Relaxed structures from a DFT study of H at the Σ5 (210)[001] symmetric tilt grain boundary in fcc Ag

They can include metastable forms and reference structures, such as a clean host or a free molecule. Learned potentials proposed many of the starting structures, and made any amorphous part.

A periodic cell (Ag116H), relaxed in r2SCAN with the first 14 atoms held:
117
Lattice="8.2101 0 0 0 9.1792 0 0 0 27.2499" pbc="T T T"
Ag 0.471 8.306 0.432
Ag 5.667 8.309 0.444
Ag 3.072 3.769 0.56
Ag 7.18 5.92 0.774
Ag 1.117 1.717 1.297
Ag 5.042 1.726 1.302
Ag 3.082 6.402 1.29
Ag 5.042 6.316 25.948
Ag 3.082 1.812 25.96
Ag 1.117 6.306 25.952
Ag 7.18 1.331 26.476
Ag 3.072 8.359 26.69
Ag 0.471 3.717 26.818
Ag 5.667 3.719 26.806
Ag 1 4.578 2.233
Ag 5.157 4.574 2.225
Ag 3.082 9.085 2.203
Ag 7.182 0.128 2.443
Ag 7.189 2.802 3.074
Ag 0.972 7.321 3.061
Ag 5.189 7.318 3.069
Ag 3.077 2.72 3.175
Ag 3.083 5.506 4.018
Ag 7.185 5.522 3.992
Ag 1.075 0.904 4.09
Ag 5.088 0.907 4.1
Ag 1.019 3.661 4.976
Ag 5.146 3.662 4.957
Ag 3.084 8.227 4.962
Ag 7.185 8.236 5.024
Ag 1.03 6.417 5.842
Ag 3.074 1.823 5.929
Ag 7.194 1.817 5.877
Ag 5.133 6.415 5.856
Ag 3.087 4.577 6.77
Ag 7.183 4.58 6.773
Ag 1.036 9.154 6.822
Ag 5.129 9.154 6.835
Ag 5.143 2.727 7.701
Ag 3.084 7.326 7.721
Ag 7.188 7.324 7.737
Ag 1.023 2.736 7.753
Ag 1.033 5.505 8.57
Ag 5.134 5.499 8.611
Ag 3.072 0.889 8.666
Ag 7.199 0.891 8.651
Ag 3.127 3.648 9.523
Ag 7.146 3.653 9.528
Ag 1.034 8.23 9.591
Ag 5.135 8.247 9.59
Ag 5.142 1.832 10.449
Ag 3.076 6.426 10.458
Ag 7.197 6.424 10.464
Ag 1.028 1.762 10.559
Ag 1.034 4.439 11.178
Ag 5.135 4.656 11.411
Ag 7.242 9.143 11.411
Ag 3.037 9.151 11.416
Ag 3.185 2.842 12.321
Ag 7.088 2.851 12.327
H 1.034 6.137 12.324
Ag 5.13 7.33 12.322
Ag 5.146 0.779 13.058
Ag 2.636 5.483 13.141
Ag 7.654 5.489 13.148
Ag 1.043 7.939 13.064
Ag 2.593 0.897 14.12
Ag 7.707 0.896 14.106
Ag 5.146 5.392 14.209
Ag 1.038 3.267 14.356
Ag 5.132 2.752 14.908
Ag 3.212 7.448 14.971
Ag 7.067 7.455 14.967
Ag 3.049 4.576 15.835
Ag 7.233 4.575 15.841
Ag 5.137 0.105 15.866
Ag 1.038 9.037 16.074
Ag 7.244 1.85 16.734
Ag 3.037 1.852 16.744
Ag 1.032 6.358 16.695
Ag 5.144 6.431 16.831
Ag 1.035 3.644 17.632
Ag 5.14 3.654 17.648
Ag 3.132 8.258 17.749
Ag 7.148 8.264 17.744
Ag 5.136 0.936 18.631
Ag 3.07 5.489 18.584
Ag 7.205 5.491 18.602
Ag 1.036 0.926 18.671
Ag 3.085 2.745 19.513
Ag 7.191 2.742 19.499
Ag 1.026 7.336 19.503
Ag 5.147 7.33 19.566
Ag 1.038 4.57 20.417
Ag 5.131 4.572 20.408
Ag 3.09 0.002 20.483
Ag 7.186 0.005 20.481
Ag 3.075 6.42 21.323
Ag 1.031 1.836 21.4
Ag 5.135 1.835 21.39
Ag 7.197 6.414 21.38
Ag 7.186 3.649 22.22
Ag 3.085 3.641 22.281
Ag 1.019 8.257 22.278
Ag 5.147 8.26 22.297
Ag 5.088 5.5 23.149
Ag 3.081 0.924 23.232
Ag 1.076 5.494 23.156
Ag 7.186 0.939 23.258
Ag 3.077 7.313 24.075
Ag 0.973 2.735 24.186
Ag 5.189 2.733 24.179
Ag 7.189 7.396 24.179
Ag 7.182 4.72 24.805
Ag 3.085 4.496 25.048
Ag 0.999 9.171 25.019
Ag 5.158 9.169 25.027

A periodic cell (Ag116H), relaxed in r2SCAN with the first 14 atoms held:
117
Lattice="8.2101 0 0 0 9.1792 0 0 0 27.2499" pbc="T T T"
Ag 0.471 8.306 0.432
Ag 5.667 8.309 0.444
Ag 3.072 3.769 0.56
Ag 7.18 5.92 0.774
Ag 1.117 1.717 1.297
Ag 5.042 1.726 1.302
Ag 3.082 6.402 1.29
Ag 5.042 6.316 25.948
Ag 3.082 1.812 25.96
Ag 1.117 6.306 25.952
Ag 7.18 1.331 26.476
Ag 3.072 8.359 26.69
Ag 0.471 3.717 26.818
Ag 5.667 3.719 26.806
Ag 0.998 4.58 2.23
Ag 5.155 4.576 2.223
Ag 3.08 9.085 2.202
Ag 7.18 0.125 2.445
Ag 7.186 2.803 3.071
Ag 0.969 7.322 3.062
Ag 5.184 7.319 3.069
Ag 3.073 2.723 3.174
Ag 3.076 5.509 4.018
Ag 7.179 5.525 3.989
Ag 1.07 0.905 4.088
Ag 5.082 0.907 4.096
Ag 1.013 3.664 4.971
Ag 5.138 3.666 4.954
Ag 3.077 8.227 4.962
Ag 7.175 8.232 5.031
Ag 1.02 6.417 5.844
Ag 3.068 1.824 5.922
Ag 7.183 1.815 5.87
Ag 5.125 6.416 5.86
Ag 3.08 4.583 6.771
Ag 7.171 4.587 6.768
Ag 1.021 9.156 6.815
Ag 5.12 9.155 6.837
Ag 1.006 2.738 7.734
Ag 5.139 2.732 7.69
Ag 3.074 7.326 7.718
Ag 7.168 7.323 7.758
Ag 1.015 5.502 8.569
Ag 5.125 5.516 8.632
Ag 3.061 0.896 8.655
Ag 7.179 0.891 8.655
Ag 3.12 3.642 9.499
Ag 7.128 3.673 9.521
Ag 1.021 8.228 9.563
Ag 5.113 8.244 9.606
Ag 5.149 1.834 10.444
Ag 0.985 1.76 10.521
Ag 3.006 6.425 10.469
Ag 7.19 6.408 10.521
Ag 1.038 4.434 11.164
Ag 2.996 0.02 11.396
Ag 5.098 4.664 11.408
Ag 7.231 9.131 11.434
H 7.742 7.279 12.204
Ag 3.147 2.837 12.287
Ag 7.091 2.889 12.329
Ag 4.919 7.353 12.348
Ag 5.136 0.819 13.04
Ag 2.616 5.468 13.133
Ag 1.091 7.93 13.085
Ag 7.805 5.489 13.203
Ag 2.603 0.911 14.128
Ag 7.685 0.93 14.134
Ag 5.197 5.386 14.185
Ag 1.058 3.289 14.327
Ag 5.15 2.755 14.926
Ag 3.216 7.438 14.942
Ag 7.111 7.443 15.007
Ag 5.155 0.089 15.844
Ag 3.072 4.575 15.832
Ag 7.253 4.563 15.852
Ag 1.049 9.048 16.076
Ag 3.055 1.851 16.746
Ag 1.054 6.359 16.694
Ag 7.248 1.846 16.76
Ag 5.152 6.429 16.811
Ag 1.052 3.64 17.639
Ag 5.151 3.657 17.66
Ag 3.145 8.254 17.736
Ag 7.158 8.265 17.754
Ag 5.141 0.933 18.628
Ag 3.082 5.49 18.579
Ag 7.217 5.492 18.601
Ag 1.049 0.926 18.677
Ag 3.095 2.745 19.521
Ag 7.199 2.742 19.509
Ag 1.037 7.335 19.502
Ag 5.152 7.327 19.561
Ag 1.049 4.571 20.418
Ag 5.137 4.574 20.411
Ag 3.098 0.001 20.483
Ag 7.191 0.005 20.482
Ag 3.082 6.419 21.323
Ag 1.039 1.836 21.405
Ag 5.141 1.835 21.393
Ag 7.202 6.415 21.379
Ag 7.191 3.652 22.221
Ag 3.091 3.643 22.286
Ag 1.024 8.257 22.276
Ag 5.151 8.259 22.296
Ag 3.086 0.922 23.233
Ag 1.078 5.495 23.156
Ag 5.092 5.502 23.151
Ag 7.19 0.938 23.259
Ag 3.078 7.313 24.075
Ag 0.974 2.737 24.186
Ag 5.192 2.733 24.18
Ag 7.192 7.398 24.183
Ag 7.184 4.72 24.807
Ag 3.086 4.497 25.049
Ag 1.002 9.172 25.018
Ag 5.16 9.169 25.027

A periodic cell (Ag116H), relaxed in r2SCAN with the first 14 atoms held:
117
Lattice="8.2101 0 0 0 9.1792 0 0 0 27.2499" pbc="T T T"
Ag 0.471 8.306 0.432
Ag 5.667 8.309 0.444
Ag 3.072 3.769 0.56
Ag 7.18 5.92 0.774
Ag 1.117 1.717 1.297
Ag 5.042 1.726 1.302
Ag 3.082 6.402 1.29
Ag 5.042 6.316 25.948
Ag 3.082 1.812 25.96
Ag 1.117 6.306 25.952
Ag 7.18 1.331 26.476
Ag 3.072 8.359 26.69
Ag 0.471 3.717 26.818
Ag 5.667 3.719 26.806
Ag 1 4.585 2.228
Ag 5.155 4.581 2.222
Ag 3.081 9.087 2.203
Ag 7.182 0.131 2.441
Ag 7.189 2.811 3.061
Ag 0.972 7.327 3.063
Ag 5.185 7.324 3.071
Ag 3.074 2.726 3.172
Ag 3.08 5.516 4.019
Ag 7.182 5.531 3.991
Ag 1.075 0.906 4.096
Ag 5.087 0.913 4.093
Ag 5.146 3.674 4.947
Ag 1.02 3.672 4.967
Ag 3.083 8.234 4.968
Ag 7.184 8.241 5.027
Ag 1.026 6.426 5.844
Ag 3.076 1.831 5.918
Ag 7.191 1.827 5.858
Ag 5.128 6.425 5.865
Ag 3.091 4.591 6.768
Ag 7.179 4.594 6.768
Ag 1.029 9.158 6.836
Ag 5.128 9.164 6.832
Ag 1.019 2.749 7.724
Ag 5.14 2.745 7.685
Ag 3.08 7.334 7.734
Ag 7.177 7.333 7.753
Ag 7.184 0.919 8.632
Ag 1.032 5.507 8.565
Ag 5.144 5.527 8.634
Ag 3.07 0.905 8.654
Ag 3.134 3.667 9.506
Ag 7.145 3.685 9.515
Ag 1.046 8.232 9.579
Ag 5.122 8.258 9.598
Ag 5.15 1.859 10.44
Ag 1.031 1.798 10.498
Ag 3.061 6.425 10.5
Ag 7.193 6.411 10.553
Ag 1.042 4.467 11.169
H 0.233 7.763 11.304
Ag 3.042 0.021 11.406
Ag 7.21 0.032 11.421
Ag 5.132 4.672 11.428
Ag 3.149 2.86 12.3
Ag 7.129 2.874 12.305
Ag 5.046 7.375 12.353
Ag 5.139 0.848 13.05
Ag 1.067 7.905 13.068
Ag 7.781 5.446 13.226
Ag 2.582 5.471 13.163
Ag 2.597 0.909 14.115
Ag 7.688 0.927 14.123
Ag 5.173 5.408 14.189
Ag 1.054 3.267 14.405
Ag 5.132 2.78 14.933
Ag 3.192 7.45 14.945
Ag 7.08 7.463 14.943
Ag 5.134 0.104 15.845
Ag 3.069 4.602 15.853
Ag 7.222 4.585 15.877
Ag 1.035 9.049 16.062
Ag 3.034 1.865 16.737
Ag 7.238 1.86 16.747
Ag 1.028 6.372 16.698
Ag 5.141 6.454 16.813
Ag 1.04 3.658 17.638
Ag 5.136 3.67 17.669
Ag 3.129 8.27 17.736
Ag 7.146 8.276 17.735
Ag 5.133 0.947 18.622
Ag 3.07 5.51 18.589
Ag 7.201 5.511 18.61
Ag 1.035 0.937 18.665
Ag 3.083 2.757 19.515
Ag 7.191 2.756 19.505
Ag 1.024 7.352 19.504
Ag 5.144 7.346 19.562
Ag 1.037 4.585 20.42
Ag 5.127 4.589 20.414
Ag 3.088 0.015 20.478
Ag 7.183 0.018 20.476
Ag 3.073 6.433 21.325
Ag 1.03 1.846 21.398
Ag 5.134 1.846 21.389
Ag 7.195 6.427 21.381
Ag 7.184 3.661 22.222
Ag 3.084 3.653 22.282
Ag 1.019 8.269 22.277
Ag 5.146 8.272 22.296
Ag 3.081 0.932 23.23
Ag 1.073 5.505 23.158
Ag 5.087 5.511 23.151
Ag 7.184 0.946 23.259
Ag 3.076 7.321 24.075
Ag 0.972 2.744 24.183
Ag 5.187 2.74 24.178
Ag 7.189 7.404 24.183
Ag 7.181 4.726 24.809
Ag 3.083 4.499 25.049
Ag 1 9.177 25.018
Ag 5.157 9.175 25.027

A periodic cell (Ag116H), relaxed in r2SCAN with the first 14 atoms held:
117
Lattice="8.2101 0 0 0 9.1792 0 0 0 27.2499" pbc="T T T"
Ag 0.471 8.306 0.432
Ag 5.667 8.309 0.444
Ag 3.072 3.769 0.56
Ag 7.18 5.92 0.774
Ag 1.117 1.717 1.297
Ag 5.042 1.726 1.302
Ag 3.082 6.402 1.29
Ag 5.042 6.316 25.948
Ag 3.082 1.812 25.96
Ag 1.117 6.306 25.952
Ag 7.18 1.331 26.476
Ag 3.072 8.359 26.69
Ag 0.471 3.717 26.818
Ag 5.667 3.719 26.806
Ag 1.002 4.588 2.232
Ag 5.157 4.583 2.226
Ag 3.083 9.09 2.204
Ag 7.184 0.134 2.443
Ag 7.191 2.814 3.07
Ag 0.977 7.334 3.069
Ag 5.189 7.33 3.076
Ag 3.079 2.734 3.176
Ag 3.085 5.523 4.024
Ag 7.187 5.538 3.994
Ag 1.077 0.918 4.094
Ag 5.093 0.924 4.1
Ag 1.023 3.683 4.977
Ag 5.151 3.686 4.961
Ag 3.089 8.245 4.971
Ag 7.191 8.252 5.036
Ag 3.079 1.849 5.925
Ag 7.2 1.842 5.874
Ag 1.035 6.44 5.853
Ag 5.14 6.44 5.869
Ag 1.043 0.002 6.834
Ag 5.137 0.002 6.836
Ag 3.095 4.609 6.78
Ag 7.188 4.615 6.78
Ag 5.15 2.763 7.699
Ag 3.088 7.355 7.737
Ag 1.032 2.77 7.753
Ag 7.198 7.349 7.768
Ag 7.207 0.929 8.644
Ag 1.041 5.535 8.586
Ag 5.139 5.545 8.637
Ag 3.085 0.93 8.658
Ag 3.132 3.684 9.529
Ag 7.155 3.695 9.521
Ag 1.046 8.264 9.617
Ag 5.149 8.263 9.584
Ag 5.168 1.877 10.459
Ag 3.033 6.476 10.517
Ag 1.033 1.793 10.565
Ag 7.258 6.451 10.557
Ag 1.038 4.471 11.189
Ag 7.224 0.011 11.377
Ag 3.115 0.06 11.386
Ag 5.135 4.71 11.392
Ag 3.214 2.867 12.329
Ag 7.079 2.945 12.345
Ag 5.124 7.373 12.324
Ag 1.105 7.89 12.761
Ag 5.218 0.804 13.101
Ag 2.601 5.492 13.13
Ag 7.777 5.535 13.199
Ag 7.868 0.934 13.984
Ag 2.609 0.875 14.091
Ag 5.143 5.399 14.171
Ag 1.101 3.291 14.328
Ag 6.968 7.625 14.813
Ag 5.067 2.781 14.916
Ag 3.17 7.447 14.93
H 8.052 6.044 15.073
Ag 5.056 0.119 15.877
Ag 7.189 4.518 15.857
Ag 3.053 4.617 15.858
Ag 1.02 9.053 16.063
Ag 7.221 1.826 16.671
Ag 2.987 1.87 16.733
Ag 0.999 6.372 16.712
Ag 5.116 6.453 16.805
Ag 1.008 3.643 17.643
Ag 5.127 3.654 17.65
Ag 3.088 8.25 17.741
Ag 7.112 8.277 17.716
Ag 5.101 0.937 18.623
Ag 3.043 5.494 18.589
Ag 7.167 5.5 18.612
Ag 1.001 0.924 18.668
Ag 3.06 2.746 19.508
Ag 7.165 2.738 19.481
Ag 0.991 7.334 19.499
Ag 5.123 7.334 19.557
Ag 1.011 4.573 20.419
Ag 5.101 4.573 20.408
Ag 3.065 0.001 20.476
Ag 7.161 0.006 20.472
Ag 3.056 6.424 21.322
Ag 1.014 1.839 21.393
Ag 5.118 1.836 21.384
Ag 7.174 6.419 21.385
Ag 7.167 3.65 22.211
Ag 3.066 3.643 22.28
Ag 1.002 8.261 22.274
Ag 5.131 8.263 22.294
Ag 5.073 5.502 23.149
Ag 3.068 0.926 23.226
Ag 1.062 5.499 23.155
Ag 7.174 0.94 23.256
Ag 3.067 7.317 24.075
Ag 0.962 2.735 24.184
Ag 5.178 2.735 24.174
Ag 7.179 7.398 24.188
Ag 7.176 4.717 24.802
Ag 3.077 4.497 25.046
Ag 0.995 9.171 25.017
Ag 5.151 9.174 25.025

A periodic cell (Ag116H), relaxed in r2SCAN with the first 14 atoms held:
117
Lattice="8.2101 0 0 0 9.1792 0 0 0 27.2499" pbc="T T T"
Ag 0.471 8.306 0.432
Ag 5.667 8.309 0.444
Ag 3.072 3.769 0.56
Ag 7.18 5.92 0.774
Ag 1.117 1.717 1.297
Ag 5.042 1.726 1.302
Ag 3.082 6.402 1.29
Ag 5.042 6.316 25.948
Ag 3.082 1.812 25.96
Ag 1.117 6.306 25.952
Ag 7.18 1.331 26.476
Ag 3.072 8.359 26.69
Ag 0.471 3.717 26.818
Ag 5.667 3.719 26.806
Ag 1 4.59 2.229
Ag 5.155 4.585 2.22
Ag 3.082 9.088 2.204
Ag 7.181 0.133 2.443
Ag 7.188 2.814 3.064
Ag 0.972 7.332 3.065
Ag 5.184 7.329 3.074
Ag 3.075 2.73 3.173
Ag 3.08 5.521 4.021
Ag 7.182 5.536 3.989
Ag 1.073 0.913 4.093
Ag 5.085 0.918 4.098
Ag 5.143 3.683 4.949
Ag 1.015 3.68 4.964
Ag 3.081 8.24 4.973
Ag 7.181 8.247 5.033
Ag 1.027 6.437 5.845
Ag 3.07 1.842 5.919
Ag 7.19 1.835 5.863
Ag 5.13 6.433 5.866
Ag 3.086 4.603 6.77
Ag 7.176 4.608 6.771
Ag 1.031 9.169 6.836
Ag 5.12 9.171 6.836
Ag 1.016 2.768 7.726
Ag 5.138 2.757 7.681
Ag 3.08 7.34 7.747
Ag 7.183 7.34 7.761
Ag 7.182 0.915 8.63
Ag 1.025 5.534 8.565
Ag 5.128 5.535 8.641
Ag 3.068 0.916 8.651
Ag 3.12 3.681 9.507
Ag 7.134 3.684 9.513
Ag 1.026 8.235 9.62
Ag 5.13 8.246 9.59
Ag 5.131 1.866 10.43
Ag 1.011 1.796 10.483
Ag 3.019 6.438 10.553
Ag 7.225 6.442 10.56
Ag 1.014 4.491 11.148
Ag 3.058 0.003 11.377
Ag 7.22 0.014 11.371
Ag 5.116 4.683 11.414
Ag 3.177 2.869 12.282
Ag 7.072 2.874 12.316
Ag 5.125 7.378 12.33
Ag 1.025 7.822 12.823
Ag 5.157 0.831 13.046
H 1.683 2.249 13.242
Ag 2.516 5.44 13.203
Ag 7.743 5.433 13.213
Ag 2.594 0.841 14.093
Ag 7.727 0.849 14.052
Ag 5.13 5.416 14.175
Ag 0.966 3.242 14.628
Ag 5.17 2.784 14.921
Ag 3.156 7.45 14.927
Ag 7.098 7.46 14.924
Ag 5.117 0.1 15.817
Ag 3.09 4.62 15.883
Ag 7.176 4.641 15.903
Ag 1.028 9.052 16.084
Ag 3.043 1.865 16.73
Ag 7.248 1.858 16.7
Ag 1.032 6.369 16.704
Ag 5.134 6.471 16.81
Ag 1.03 3.659 17.631
Ag 5.133 3.667 17.677
Ag 3.126 8.27 17.733
Ag 7.135 8.276 17.723
Ag 5.137 0.946 18.603
Ag 3.07 5.518 18.606
Ag 7.192 5.521 18.63
Ag 1.031 0.945 18.672
Ag 3.081 2.759 19.512
Ag 7.185 2.756 19.494
Ag 1.018 7.357 19.503
Ag 5.137 7.353 19.565
Ag 1.034 4.584 20.415
Ag 5.124 4.589 20.423
Ag 3.088 0.02 20.471
Ag 7.18 0.019 20.471
Ag 3.069 6.438 21.332
Ag 5.133 1.847 21.382
Ag 1.026 1.851 21.398
Ag 7.192 6.433 21.388
Ag 7.182 3.661 22.221
Ag 3.08 3.654 22.283
Ag 1.017 8.271 22.277
Ag 5.143 8.275 22.295
Ag 3.078 0.933 23.226
Ag 1.07 5.505 23.157
Ag 5.085 5.513 23.153
Ag 7.183 0.947 23.255
Ag 3.075 7.323 24.078
Ag 0.97 2.743 24.183
Ag 5.185 2.74 24.176
Ag 7.187 7.406 24.185
Ag 7.179 4.726 24.808
Ag 3.083 4.5 25.049
Ag 0.999 9.176 25.019
Ag 5.156 9.176 25.027

A periodic cell (Ag115H), relaxed in r2SCAN with the first 14 atoms held:
116
Lattice="8.2101 0 0 0 9.1792 0 0 0 27.2499" pbc="T T T"
Ag 0.471 8.306 0.432
Ag 5.667 8.309 0.444
Ag 3.072 3.769 0.56
Ag 7.18 5.92 0.774
Ag 1.117 1.717 1.297
Ag 5.042 1.726 1.302
Ag 3.082 6.402 1.29
Ag 5.042 6.316 25.948
Ag 3.082 1.812 25.96
Ag 1.117 6.306 25.952
Ag 7.18 1.331 26.476
Ag 3.072 8.359 26.69
Ag 0.471 3.717 26.818
Ag 5.667 3.719 26.806
Ag 1 4.605 2.244
Ag 5.15 4.6 2.241
Ag 3.078 9.104 2.211
Ag 7.181 0.156 2.448
Ag 7.183 2.843 3.101
Ag 0.973 7.363 3.086
Ag 5.183 7.361 3.09
Ag 3.076 2.766 3.193
Ag 7.181 5.578 4.016
Ag 1.062 0.972 4.115
Ag 5.09 0.974 4.119
Ag 3.076 5.572 4.055
Ag 1.018 3.745 5.009
Ag 5.132 3.748 5.004
Ag 3.074 8.316 4.982
Ag 7.178 8.318 5.062
Ag 7.178 1.922 5.915
Ag 1.02 6.516 5.891
Ag 5.131 6.515 5.887
Ag 3.072 1.925 5.966
Ag 3.071 4.693 6.84
Ag 7.178 4.692 6.825
Ag 1.015 0.098 6.872
Ag 5.123 0.098 6.878
Ag 3.072 7.481 7.733
Ag 1.011 2.868 7.805
Ag 5.13 2.872 7.791
Ag 7.179 7.458 7.819
Ag 0.999 5.66 8.643
Ag 5.138 5.66 8.638
Ag 3.059 1.052 8.713
Ag 7.177 1.074 8.699
Ag 3.06 3.8 9.619
Ag 7.18 3.835 9.626
Ag 0.992 8.398 9.665
Ag 5.171 8.393 9.669
Ag 3.076 6.665 10.412
Ag 5.133 2.011 10.616
Ag 1.008 2.005 10.674
Ag 7.18 6.621 10.759
Ag 1.022 4.798 11.323
Ag 5.133 4.786 11.306
Ag 3.099 0.186 11.377
Ag 7.159 0.16 11.407
H 7.919 1.598 12.4
Ag 3.115 2.968 12.478
Ag 7.149 3.321 12.646
Ag 1.078 7.861 12.753
Ag 5.099 7.915 12.812
Ag 3.092 5.704 12.921
Ag 3.098 0.698 14.036
Ag 7.2 0.84 14.039
Ag 0.615 5.328 14.001
Ag 5.582 5.333 13.979
Ag 5.09 2.646 14.726
Ag 1.101 2.65 14.744
Ag 7.206 7.381 14.86
Ag 3.081 7.306 15.034
Ag 3.094 4.505 15.613
Ag 1.036 9.097 15.823
Ag 5.162 9.094 15.802
Ag 7.191 4.356 15.934
Ag 7.194 1.707 16.728
Ag 3.093 1.754 16.687
Ag 1.002 6.313 16.711
Ag 5.172 6.314 16.699
Ag 1.089 3.56 17.613
Ag 5.084 3.561 17.613
Ag 3.093 8.194 17.696
Ag 7.194 8.17 17.669
Ag 3.087 5.426 18.499
Ag 1.042 0.841 18.595
Ag 5.13 0.84 18.587
Ag 7.188 5.415 18.585
Ag 3.086 2.669 19.492
Ag 7.192 2.678 19.453
Ag 1.031 7.266 19.489
Ag 5.145 7.265 19.491
Ag 1.05 4.517 20.38
Ag 5.119 4.516 20.382
Ag 3.086 9.122 20.448
Ag 7.189 9.126 20.423
Ag 3.085 6.37 21.289
Ag 7.188 6.365 21.35
Ag 1.028 1.785 21.362
Ag 5.137 1.784 21.362
Ag 7.189 3.61 22.189
Ag 3.081 3.598 22.261
Ag 1.018 8.217 22.256
Ag 5.147 8.219 22.258
Ag 1.077 5.464 23.134
Ag 5.084 5.466 23.134
Ag 3.08 0.892 23.215
Ag 7.186 0.902 23.223
Ag 3.078 7.292 24.059
Ag 0.97 2.71 24.17
Ag 5.19 2.708 24.165
Ag 7.187 7.368 24.154
Ag 7.183 4.694 24.789
Ag 3.081 4.485 25.034
Ag 5.162 9.148 25.009
Ag 0.994 9.152 25.007

A periodic cell (Ag116), relaxed in r2SCAN with the first 14 atoms held:
116
Lattice="8.2101 0 0 0 9.1792 0 0 0 27.2499" pbc="T T T"
Ag 0.471 8.306 0.432
Ag 5.667 8.309 0.444
Ag 3.072 3.769 0.56
Ag 7.18 5.92 0.774
Ag 1.117 1.717 1.297
Ag 5.042 1.726 1.302
Ag 3.082 6.402 1.29
Ag 5.042 6.316 25.948
Ag 3.082 1.812 25.96
Ag 1.117 6.306 25.952
Ag 7.18 1.331 26.476
Ag 3.072 8.359 26.69
Ag 0.471 3.717 26.818
Ag 5.667 3.719 26.806
Ag 0.997 4.58 2.233
Ag 5.155 4.577 2.226
Ag 3.08 9.085 2.207
Ag 7.181 0.125 2.447
Ag 7.186 2.804 3.075
Ag 0.971 7.322 3.07
Ag 5.184 7.319 3.077
Ag 3.074 2.722 3.176
Ag 3.077 5.51 4.024
Ag 7.181 5.524 3.998
Ag 1.071 0.902 4.098
Ag 5.084 0.907 4.102
Ag 1.014 3.665 4.976
Ag 5.14 3.669 4.96
Ag 3.079 8.227 4.975
Ag 7.179 8.234 5.037
Ag 3.068 1.827 5.927
Ag 7.188 1.82 5.874
Ag 1.025 6.42 5.857
Ag 5.128 6.417 5.873
Ag 3.082 4.586 6.78
Ag 7.175 4.59 6.783
Ag 1.029 9.153 6.84
Ag 5.121 9.156 6.843
Ag 1.015 2.744 7.749
Ag 5.136 2.737 7.696
Ag 3.076 7.325 7.75
Ag 7.179 7.323 7.767
Ag 7.189 0.899 8.647
Ag 1.024 5.509 8.587
Ag 5.125 5.516 8.648
Ag 3.063 0.896 8.663
Ag 3.119 3.658 9.521
Ag 7.134 3.664 9.527
Ag 1.022 8.221 9.626
Ag 5.127 8.235 9.599
Ag 5.132 1.846 10.447
Ag 1.017 1.763 10.549
Ag 3.02 6.428 10.545
Ag 7.231 6.423 10.557
Ag 1.025 4.444 11.178
Ag 5.123 4.664 11.419
Ag 3.051 9.174 11.397
Ag 7.208 9.165 11.39
Ag 3.16 2.843 12.32
Ag 7.09 2.857 12.328
Ag 5.117 7.352 12.337
Ag 1.031 7.828 12.847
Ag 5.139 0.808 13.062
Ag 2.546 5.442 13.178
Ag 7.741 5.444 13.195
Ag 2.544 0.852 14.07
Ag 7.744 0.852 14.05
Ag 5.14 5.394 14.185
Ag 1.03 3.241 14.392
Ag 5.12 2.761 14.914
Ag 3.161 7.433 14.927
Ag 7.093 7.446 14.922
Ag 5.123 0.072 15.828
Ag 3.05 4.578 15.849
Ag 7.21 4.573 15.858
Ag 1.027 9.029 16.072
Ag 3.022 1.833 16.703
Ag 7.235 1.829 16.691
Ag 1.019 6.348 16.697
Ag 5.134 6.432 16.801
Ag 1.024 3.627 17.624
Ag 5.128 3.641 17.649
Ag 3.122 8.243 17.729
Ag 7.136 8.25 17.723
Ag 5.126 0.922 18.601
Ag 3.064 5.482 18.583
Ag 7.192 5.484 18.602
Ag 1.025 0.916 18.662
Ag 3.077 2.731 19.498
Ag 7.18 2.728 19.483
Ag 1.016 7.327 19.499
Ag 5.137 7.321 19.554
Ag 1.03 4.559 20.409
Ag 5.121 4.562 20.405
Ag 3.083 9.171 20.47
Ag 7.175 9.174 20.465
Ag 3.068 6.412 21.32
Ag 1.024 1.827 21.391
Ag 5.128 1.824 21.377
Ag 7.189 6.406 21.376
Ag 7.179 3.64 22.212
Ag 3.079 3.633 22.274
Ag 1.013 8.251 22.272
Ag 5.141 8.253 22.291
Ag 5.082 5.494 23.146
Ag 3.077 0.917 23.227
Ag 7.181 0.931 23.248
Ag 1.07 5.488 23.151
Ag 3.073 7.309 24.073
Ag 0.968 2.73 24.181
Ag 5.184 2.728 24.174
Ag 7.186 7.391 24.177
Ag 7.179 4.714 24.801
Ag 3.082 4.494 25.044
Ag 0.996 9.167 25.016
Ag 5.157 9.167 25.024
